Calculated properties

Task: estimate the PET-OMat-S (machine-learned potential) result for Cu3TaSe4 (space group I-42m, tetragonal).
Answer: elastic modulus C44 20.76 GPa, ν_VRH 0.380, longitudinal acoustic velocity (polycrystalline average) 3.693 km s⁻¹, speed of sound (shear waves, polycrystal) 1.623 km s⁻¹ and ΘD (elastic) 193.8 K